Simulation summary

oxygen vacancy in amorphous indium–gallium–zinc oxide (In:Ga:Zn atomic ratio 1:4:1) by HISS (remark: a learned potential made the glass; not checked against measurements) -> standard deviation over samples of the transition level (+2/0, between each charge's most stable site) 0.18 eV